DFT results

GGA-PBEsol run on intermetallic Nb5Pd in Cmmm, #65, biaxially strained by +2% in the (010) plane finished: lowest zone-center optical phonon frequency (negative if imaginary) = 102.0 cm⁻¹
r²SCAN run on ferruccite (NaBF4) in Cmcm, #63, at p = 4.5 GPa finished: lowest zone-center optical phonon frequency (negative if imaginary) = 30.47 cm⁻¹
PET-OMAD-S (machine-learned potential) run on magnesium cadmium zinc sulfide MgCdZnS3 in P6_3mc, #186 finished: lowest zone-center optical phonon frequency (negative if imaginary) = 26.56 cm⁻¹, directionally averaged lattice thermal conductivity κ_L at 300 K = 8.943 W/m·K, lattice thermal conductivity perpendicular to the c axis at 300 K = 9.644 W/m·K, lattice contribution to the c-axis thermal conductivity at 300 K = 7.541 W/m·K, directionally averaged lattice thermal conductivity at 300 K without isotope scattering = 9.259 W/m·K
r2SCAN+D4 run on strontium beryllium nitride Sr2BeN2 in I4/mmm, #139 finished: lowest zone-center optical phonon frequency (negative if imaginary) = 109.8 cm⁻¹, mean clamped-ion dielectric constant = 5.032, isotropically averaged refractive index n(λ → ∞) = 2.243
r²SCAN run on lanthanum manganese oxide La2MnO2 in I4/mmm, #139 (remark: not the ground state; doubtful: it relaxed to a cell whose proportions differ from the given one's by over 8%) finished: lowest zone-center optical phonon frequency (negative if imaginary) = 84.71 cm⁻¹
MACE-MPA-0 (machine-learned potential) run on intermetallic TaPd5 in C2/m, #12 finished: lowest zone-center optical phonon frequency (negative if imaginary) = 93.93 cm⁻¹
r²SCAN run on thallium yttrium telluride TlYTe2 in R3m, #160 finished: lowest zone-center optical phonon frequency (negative if imaginary) = 42.04 cm⁻¹
PET-OMat-S+D3(BJ) (machine-learned potential) run on Ca3Ta2O8 in C2/m finished: lowest zone-center optical phonon frequency (negative if imaginary) = 41.73 cm⁻¹
r²SCAN run on tetragonal TaNi3, -3.6% (001) biaxial strain, out-of-plane dimension fixed finished: lowest zone-center optical phonon frequency (negative if imaginary) = 176.0 cm⁻¹
GGA-PBEsol run on Ru2AlSi in Fm-3m, +1% uniaxial strain along [110], other dimensions held finished: lowest zone-center optical phonon frequency (negative if imaginary) = 183.3 cm⁻¹
GGA-PBEsol run on intermetallic TaZrCrRu in P4mm, #99, lattice fixed to that of TaNbCrRu finished: lowest zone-center optical phonon frequency (negative if imaginary) = 114.0 cm⁻¹
GGA-PBEsol run on vanadium molybdenum chromium oxide VMo2CrO6 in R3, #146 finished: lowest zone-center optical phonon frequency (negative if imaginary) = 217.9 cm⁻¹